{"compound": "magnesium hafnate", "space_group": "P4mm", "system": "constrained to the MgTiO3 lattice", "method": "LDA", "CBM effective mass [m_e]": 0.38}
{"compound": "In4CdZnSe8", "space_group": "C2", "system": "+1% [001] uniaxial strain, lateral dimensions fixed", "method": "PBEsol", "CBM effective mass [m_e]": 0.10}
{"compound": "MgSnO2", "space_group": "P21/m", "system": "-0.5% uniaxial strain along [010]", "method": "PBEsol", "CBM effective mass [m_e]": 0.64}
{"compound": "lanthanum lutetium oxide", "space_group": "P3m1", "method": "PBE", "remark": "doubtful", "CBM effective mass [m_e]": 1.30}
{"compound": "Zr2SnSr3O9", "space_group": "Cmmm", "system": "at 12 gigapascals", "method": "revTPSS", "CBM effective mass [m_e]": 0.82}
{"compound": "InCu2YO4", "space_group": "C2/m", "method": "LDA", "CBM effective mass [m_e]": 0.52}
{"compound": "zinc silicon nitride", "space_group": "R3m", "method": "PBE+D3(BJ)", "CBM effective mass [m_e]": 0.26}
{"compound": "SnSSe", "space_group": "Cc", "method": "LDA", "CBM effective mass [m_e]": 0.25}
{"compound": "alpha-trisilicon tetranitride", "space_group": "P31c", "system": "(0001) in-plane biaxial strain of -1.5%", "expt.": "Si3N4 (amorphous): electron mass 0.5 m_e (film, approximate value)", "method": "PBEsol", "CBM effective mass [m_e]": 0.69}
{"compound": "B3NP2", "space_group": "P3m1", "system": "+0.75% uniaxial strain along [11-20]", "method": "GFN1-xTB (tight binding)", "remark": "doubtful: the gap is so narrow that the bands may be inverted", "CBM effective mass [m_e]": 0.48}
{"compound": "PbSiC2", "space_group": "P3m1", "system": "on the lattice of SnSiC2", "method": "revPBE", "CBM effective mass [m_e]": 0.43}
{"compound": "Li5GaN2Te", "space_group": "P4/mmm", "method": "rSCAN", "remark": "doubtful", "CBM effective mass [m_e]": 0.25}
{"compound": "HfGeSi2O8", "space_group": "Imm2", "method": "vdW-DF-cx", "CBM effective mass [m_e]": 0.39}
{"compound": "Al3As2Sb", "space_group": "Pm", "method": "r2SCAN", "CBM effective mass [m_e]": 0.33}
{"compound": "Pb3CuO4", "space_group": "Fmm2", "system": "constrained to the CuSn3O4 lattice", "method": "rev-vdW-DF2", "remark": "doubtful", "CBM effective mass [m_e]": 0.61}
{"compound": "Zr2CaBaO6", "space_group": "P4/mmm", "system": "constrained to the BaSrZr2O6 lattice", "method": "PBE", "CBM effective mass [m_e]": 0.52}
{"compound": "CdHgS2", "space_group": "Cm", "method": "r2SCAN", "CBM effective mass [m_e]": 0.08}
{"compound": "CdMgSSe", "space_group": "R3m", "method": "LDA", "CBM effective mass [m_e]": 0.15}
{"compound": "Al3P2As", "space_group": "P3m1", "method": "PBEsol", "CBM effective mass [m_e]": 0.32}
{"compound": "Mo3WS3Te5", "space_group": "Pm", "method": "rev-vdW-DF2", "remark": "doubtful", "CBM effective mass [m_e]": 0.61}
{"compound": "W2Se3Te", "space_group": "Pmn21", "method": "LDA", "remark": "doubtful", "CBM effective mass [m_e]": 0.42}
{"compound": "Mg2Cd4S3Se3", "space_group": "P3m1", "method": "rSCAN", "CBM effective mass [m_e]": 0.18}
{"compound": "6H-carborundum", "space_group": "P63mc", "system": "(0001) in-plane biaxial strain of +1.6%", "expt.": "unstrained SiC (6H, P63mc): electron mass 0.61 m_e", "method": "GFN1-xTB (tight binding)", "CBM effective mass [m_e]": 0.62}
{"compound": "MoLaMgRbO6", "space_group": "F-43m", "method": "vdW-DF-cx", "CBM effective mass [m_e]": 1.01}
{"compound": "SnSi3C4", "space_group": "P-43m", "system": "-0.8% uniaxial strain along [111]", "method": "PBEsol", "CBM effective mass [m_e]": 0.52}
{"compound": "HfLi8O6", "space_group": "R-3", "method": "PBEsol", "remark": "doubtful", "CBM effective mass [m_e]": 1.49}
{"compound": "HfZr2Ti2O10", "space_group": "R-3m", "method": "PBE", "CBM effective mass [m_e]": 1.53}
{"compound": "AlB2N2P", "space_group": "Cm", "method": "r2SCAN", "CBM effective mass [m_e]": 0.63}
{"compound": "BaAl2TiO6", "space_group": "R32", "method": "vdW-DF", "CBM effective mass [m_e]": 1.09}
{"compound": "scandium orthoniobate", "space_group": "P-4m2", "method": "r2SCAN", "remark": "doubtful", "CBM effective mass [m_e]": 0.68}
{"compound": "SnAg2Cl6", "space_group": "P4/mnc", "method": "LDA", "CBM effective mass [m_e]": 0.41}
{"compound": "MgZnO2", "space_group": "R-3m", "system": "+2.4% uniaxial strain along [0001]", "method": "PBE+D3", "CBM effective mass [m_e]": 0.26}